{"formula": "hexagonal Ti2V2GaC3", "sg": "P6_3/mmc, hexagonal", "xc": "r²SCAN", "net spin moment [Bohr magnetons per atom]": 0.00}
{"formula": "rhombohedral Cs14O3Te2", "sg": "R-3m, rhombohedral", "xc": "r2SCAN+rVV10", "net spin moment [Bohr magnetons per atom]": 0.00}
{"formula": "tetragonal In2SnSe", "sg": "I-42d, tetragonal", "xc": "HSE", "calculated electronic band gap [eV]": 0.13}
{"formula": "rhombohedral MgSiN2 (magnesium silicon nitride)", "sg": "R-3m, rhombohedral", "xc": "r²SCAN", "enthalpy of formation [eV atom⁻¹]": -1.08}
{"formula": "CaLa7Bi7TeO32", "sg": "P1", "xc": "r²SCAN", "net spin moment [Bohr magnetons per atom]": 0.00}
{"formula": "orthorhombic LaRhGeO5", "sg": "Pbam, orthorhombic", "xc": "r²SCAN", "shear modulus μ [GPa]": 65.1, "Young modulus [GPa]": 174}
{"formula": "trigonal Mn4Ni5Al3", "sg": "P3m1, trigonal", "xc": "r²SCAN", "largest local moment [μ_B]": 3.66, "spontaneous magnetization [T]": 0.80, "absolute spin polarisation at the Fermi level [%]": 4, "energy of the lowest non-ferromagnetic order relative to the ferromagnetic state [meV per magnetic atom]": -30}
{"formula": "hexagonal Ti2SnB2", "sg": "P-6m2, hexagonal", "xc": "r²SCAN", "density [g/cm^3]": 6.13, "energy relative to competing phases [meV atom⁻¹]": 2, "cohesive energy [eV atom⁻¹]": 5.82, "electronic density of states at the Fermi level N(E_F) [per eV per atom]": 0.28}
{"formula": "orthorhombic LiCu3SiTe2Se2", "sg": "Pnma, orthorhombic", "xc": "r²SCAN", "net spin moment [Bohr magnetons per atom]": 0.00}
{"formula": "monoclinic Sc4Zr5W2C8", "sg": "C2/m, monoclinic", "xc": "r²SCAN", "V/N [Å³/atom]": 15.5}
{"formula": "tetragonal K2MgSiS4", "sg": "P4_2/mcm, tetragonal", "xc": "r2SCAN+rVV10", "enthalpy of formation [eV atom⁻¹]": -1.33}
{"formula": "orthorhombic MgZnSnIrSbO8(110) slab", "sg": "P2_12_12_1, orthorhombic", "xc": "r²SCAN", "specific surface energy [J m-2]": 1.32}
{"formula": "tetragonal K4Cu2Te2S(110) slab", "sg": "I-42m, tetragonal", "xc": "r²SCAN", "remark": "perhaps lowered by a distortion", "specific surface energy [J m-2]": 0.15}
{"formula": "triclinic Ag7CuMnGa7O8S8", "sg": "P1, triclinic", "xc": "r²SCAN", "bulk modulus [GPa]": 38}
{"formula": "monoclinic TlCd2O2(BO3)", "sg": "P2/m, monoclinic", "case": "(111)-oriented surface", "xc": "r²SCAN", "work function [eV]": 6.02}
{"formula": "NbSb3O8", "sg": "P-1", "xc": "r²SCAN", "density [g/cm^3]": 6.07, "energy relative to competing phases [meV atom⁻¹]": 6, "cohesive energy [eV atom⁻¹]": 4.93}